DFT results

DFT (PBE) gives Cd replacing Ga in cubic ordered Al0.25Ga0.75Sb in P-43m, #215 (1 in 12) a computed gap between filled and empty levels of 0.000 eV and a computed widest gap near the Fermi level of 0.241 eV. AM05 predicts that W replacing Nb (site 1 of 3) in triclinic ordered Ta0.25Nb0.75P in P1, #1 (1 in 9) has a computed gap between filled and empty levels of 0.000 eV. DFT (PBEsol) predicts that a neutral missing In atom (site 5 of 6) in triclinic In6AlPAs6 in P1, #1 (28-atom cell) has a computed gap between filled and empty levels of 0.000 eV. DFT-LDA predicts that In replacing Sn (site 2 of 4) in trigonal ordered Sn0.5Ge0.5 in P3m1, #156 (under +1% of biaxial strain in the (0001) plane, 25% In) has a computed gap between filled and empty levels of 0.000 eV. HSE06 hybrid DFT gives Sn replacing Ga (next to 4 P) in trigonal InGaPSb in P3m1, #156 (12.5% Sn) a computed gap between filled and empty levels of 0.000 eV. PBE+D3(BJ) gives a sheet of SnGeBi4Se4Te4 a computed gap between filled and empty levels of 0.163 eV. PBEsol+D3(BJ) predicts that tetragonal Cu2ZnSnS4 in I-4, #82 has a computed gap between filled and empty levels of 0.317 eV. r²SCAN+D4 predicts that Zn replacing In in orthorhombic InAs in Imm2, #44 (under +2.25% of biaxial strain in the (110) plane, 1 in 16) has a computed gap between filled and empty levels of 0.000 eV. PBE+D3 gives Cl replacing Se in rhombohedral CdHgSeTe in R3m, #160 (1 in 7) a computed gap between filled and empty levels of 0.000 eV. HSE06 hybrid DFT predicts that a neutral missing Ge atom in trigonal GeSi5 in P3m1, #156 (24-atom cell) (remark: doubtful: the step to a band edge, which was taken from another method's bands, may not hold here) has a computed gap between filled and empty levels of 0.000 eV. HSE06 hybrid DFT gives In substituting for Pb in tetragonal PbTiO3 in P4mm (25% In) a computed gap between filled and empty levels of 1.023 eV, a net spin moment of the cell of 0.999 μB and a largest spin moment on one atom of 0.467 μB. r²SCAN+rVV10 gives O replacing N in rhombohedral Al2NP in R3m, #160 (12.5% O) a computed gap between filled and empty levels of 0.000 eV. r²SCAN+rVV10 predicts that triclinic Hg2ZnTe3 in P1, #1 has a computed gap between filled and empty levels of 0.056 eV. DFT-LDA predicts that orthorhombic TlGaPAs in Pmm2, #25 (under -0.75% of biaxial strain in the (001) plane ({001} on the underlying tetragonal axes)) has a computed gap between filled and empty levels of 0.000 eV. DFT (PBEsol) gives a neutral missing Hf atom in cubic ordered Hf0.75Ti0.25O2 in P-43m, #215 (24-atom cell) a computed gap between filled and empty levels of 0.000 eV. HSEsol gives rhombohedral LaSc2RuO6 in R3, #146 a computed gap between filled and empty levels of 0.169 eV and a largest spin moment on one atom of 0.850 μB.